First-principles data

## amorphous indium gallium zinc oxide with an atomic ratio of In:Ga:Zn = 1:3:6, Zn atom (bonded to 4 O at 1.93 to 2.02 Å), defect-free quenched configuration #6
HSE06 on r²SCAN geometries results
remark: such values missed their lab check; a learned potential made the glass; the sign means little, as η is near 1
quadrupole coupling C_Q of ⁶⁷Zn: 15.7 MHz

## non-crystalline In-Zn oxide of metal composition In:Zn = 1:5, Zn atom (bonded to 4 O; 3.45 Å from the defect) at an O vacancy (charge +2; the missing O was bonded to 4 Zn; nearest metals Zn at 1.9 Å, Zn at 1.9 Å, Zn at 2.1 Å, Zn at 2.3 Å and Zn at 3.4 Å)
DFT-r2SCAN results
remark: such values missed their lab check; a learned potential made the glass; includes a lasting rearrangement of the glass
quadrupole coupling C_Q of ⁶⁷Zn: -23.6 MHz
field-gradient asymmetry η: 0.89

## non-crystalline Ga-Zn oxide of metal composition Ga:Zn = 1:2, Zn atom (bonded to 4 O; 2.58 Å from the defect) at interstitial H (charge -1; as H on metal; nearest metals Zn at 1.7 Å, Zn at 1.8 Å, Zn at 1.9 Å, Zn at 2.6 Å and Zn at 3.3 Å)
LAK on r²SCAN geometries results
remark: such values missed their lab check; a learned potential made the glass; usually not the lowest form at this charge; the sign means little, as η is near 1
quadrupole coupling C_Q of ⁶⁷Zn: -17.7 MHz

## amorphous InGaZnO4, Zn atom (bonded to 4 O; 3.92 Å from the defect) at an O vacancy holding one H (charge -1; as H on metal; the missing O was bonded to 3 In and 1 Zn; nearest metals In at 1.7 Å, Zn at 1.7 Å, In at 2.1 Å, In at 2.5 Å and Ga at 3.6 Å)
LAK on r²SCAN geometries results
remark: such values missed their lab check; a learned potential made the glass; it may ionize in a larger cell; metals trap two of the electrons, and in HSE06 such forms are almost never as stable as charge +1
quadrupole coupling C_Q of ⁶⁷Zn: 19.7 MHz

## amorphous indium gallium zinc oxide with an atomic ratio of In:Ga:Zn = 2:3:1, Zn atom (bonded to 4 O; to 5 O without the defect; 2.26 Å from the defect) at an O vacancy (charge +2; the missing O was bonded to 2 In and 2 Zn; nearest metals In at 1.8 Å, Zn at 2.0 Å, Zn at 2.3 Å, In at 3.0 Å and Ga at 3.3 Å)
DFT-r2SCAN results
remark: such values missed their lab check; a learned potential made the glass
quadrupole coupling C_Q of ⁶⁷Zn: 47.5 MHz
field-gradient asymmetry η: 0.33

## amorphous indium gallium zinc oxide with an atomic ratio of In:Ga:Zn = 2:1:3, Zn atom (bonded to 5 O; to 4 O without the defect; 2.34 Å from the defect) at interstitial H (charge -1; as a hydroxyl; nearest metals Zn at 2.3 Å, Zn at 2.4 Å, Zn at 2.5 Å, Zn at 2.6 Å and In at 2.8 Å)
LAK on r²SCAN geometries results
remark: such values missed their lab check; a learned potential made the glass; metals trap two of the electrons, and in HSE06 such forms are almost never as stable as charge +1; includes a lasting rearrangement of the glass
quadrupole coupling C_Q of ⁶⁷Zn: 12.9 MHz

## non-crystalline Ga-Zn oxide of metal composition Ga:Zn = 2:1, Zn atom (bonded to 4 O; 3.30 Å from the defect) at an O vacancy with one H 3.4 Å away (charge +1; as H on metal; the missing O was bonded to 2 Ga and 1 Zn; the metals nearest to the vacant site are Ga at 1.7 Å, Ga at 2.0 Å, Zn at 2.1 Å, Ga at 3.3 Å and Zn at 3.4 Å)
DFT-r2SCAN results
remark: such values missed their lab check; a learned potential made the glass
quadrupole coupling C_Q of ⁶⁷Zn: 15.5 MHz
field-gradient asymmetry η: 0.29

## amorphous In-Zn oxide (In:Zn = 1:2), Zn atom (neighbours O at 1.92, 1.94, 2.01 and 2.11 Å; nearest metal Zn at 2.67 Å; 2.46 Å from the defect) at an O vacancy (charge +2; the missing O was bonded to 5 Zn; nearest metals Zn at 2.0 Å, Zn at 2.1 Å, Zn at 2.1 Å, Zn at 2.5 Å and Zn at 2.5 Å)
HSE06 on r²SCAN geometries results
remark: such values missed their lab check; a learned potential made the glass; includes a lasting rearrangement of the glass
quadrupole coupling C_Q of ⁶⁷Zn: 22.3 MHz
field-gradient asymmetry η: 0.86

## non-crystalline Ga-Zn oxide of metal composition Ga:Zn = 1:1, Zn atom (bonded to 4 O; 3.68 Å from the defect) at interstitial H (charge -1; as H on metal; nearest metals Ga at 1.5 Å, Zn at 2.1 Å, Ga at 2.7 Å, Zn at 2.9 Å and Ga at 3.1 Å)
LAK on r²SCAN geometries results
remark: such values missed their lab check; a learned potential made the glass; usually not the lowest form at this charge; includes a lasting rearrangement of the glass
quadrupole coupling C_Q of ⁶⁷Zn: -19.1 MHz

## amorphous In-Ga-Zn oxide (In:Ga:Zn = 3:1:1), Zn atom (with a share of the trapped electrons; neighbours O at 1.95 and 2.04 Å; H at 1.68 Å; nearest metal In at 2.57 Å; 1.68 Å from the defect) at an O vacancy holding one H (charge -1; as H on metal; the missing O was bonded to 2 In and 2 Zn; nearest metals Zn at 1.7 Å, Zn at 1.9 Å, In at 2.4 Å, Zn at 2.5 Å and Ga at 3.2 Å)
LAK on r²SCAN geometries results
remark: such values missed their lab check; a learned potential made the glass; it may ionize in a larger cell; metals trap two of the electrons, and in HSE06 such forms are almost never as stable as charge +1; includes a lasting rearrangement of the glass
quadrupole coupling C_Q of ⁶⁷Zn: -14.4 MHz
field-gradient asymmetry η: 0.35

## amorphous indium gallium zinc oxide with an atomic ratio of In:Ga:Zn = 5:1:3, Zn atom (neighbours O at 1.94, 1.94 and 1.98 Å; H at 1.62 Å; nearest metal Zn at 2.85 Å; 1.62 Å from the defect) at an O vacancy holding one H (charge -1; as H on metal; the missing O was bonded to 2 In and 2 Zn; nearest metals In at 1.7 Å, In at 2.0 Å, Zn at 2.3 Å, Zn at 2.9 Å and Ga at 3.6 Å)
HSE06 on r²SCAN geometries results
remark: such values missed their lab check; a learned potential made the glass; it may ionize in a larger cell; metals trap two of the electrons, and in HSE06 such forms are almost never as stable as charge +1
quadrupole coupling C_Q of ⁶⁷Zn: 21.2 MHz
field-gradient asymmetry η: 0.81

## non-crystalline Ga-Zn oxide of metal composition Ga:Zn = 1:5, Zn atom (bonded to 4 O; 2.55 Å from the defect) at interstitial H (charge +1; as a hydroxyl; nearest metals Zn at 2.5 Å, Ga at 2.5 Å, Zn at 2.5 Å, Zn at 2.6 Å and Zn at 2.7 Å)
DFT-r2SCAN results
remark: such values missed their lab check; a learned potential made the glass
quadrupole coupling C_Q of ⁶⁷Zn: 24.0 MHz
field-gradient asymmetry η: 0.53